Simulation summary

HSE06 gives orthorhombic La2SeS2 (space group Pnma) a theoretical band gap of 1.54 eV.
HSE06 gives rhombohedral NaY2CuTe4 (space group R3m) a theoretical band gap of 1.11 eV.